[DFT-r2SCAN] IrPtCuAl (space group F4̄3m, cubic), neutral Ir vacancy (V_{Ir}), 32-atom cell: density of states within about 0.4 eV of the Fermi energy = 0.387 states/eV per atom
[DFT-PBEsol] NbFeIr₂ (space group P4/mmm, tetragonal): density of states within about 0.4 eV of the Fermi energy = 0.771 states/eV per atom, spin polarization near the Fermi level = -29.85 %, max. atomic spin moment m_s = 1.214 μ_B
[DFT-PBEsol] Sr4RuFeO8 (space group Cmmm), neutral O vacancy (next to 1 Ru), 28-atom cell (remark: doubtful): density of states within about 0.4 eV of the Fermi energy = 0.448 states/eV per atom, spin polarization near the Fermi level = -19.94 %, M_tot per cell = 4.935 μ_B, max. atomic spin moment m_s = 2.486 μ_B
[MS0] In₂S (space group R3̄m, rhombohedral): density of states within about 0.4 eV of the Fermi energy = 0.313 states/eV per atom
[DFT-HSE06] Ca2Au4Zn3Sn (space group P-4m2), neutral Ca-on-Zn antisite (5-fold site), 30-atom cell: density of states within about 0.4 eV of the Fermi energy = 0.322 states/eV per atom
[r2SCAN+SOC] Ta₃W₃Mo₂ (space group Amm2, orthorhombic), Hf-for-Ta substitution (Hf_{Ta}) (next to 2 Mo, 2 Ta and 4 W), 1 in 12: density of states within about 0.4 eV of the Fermi energy = 0.625 states/eV per atom
[HSEsol] HfV₆P₄ (space group P6̄m2, hexagonal), neutral vanadium vacancy (Vac_{V}) (11-fold site), 33-atom cell: density of states within about 0.4 eV of the Fermi energy = 0.561 states/eV per atom
[HSE12] Ir₃CuZn₄ (space group I4/mmm, tetragonal), Li-for-Zn substitution (Li_{Zn}), 12.5% Li: density of states within about 0.4 eV of the Fermi energy = 0.292 states/eV per atom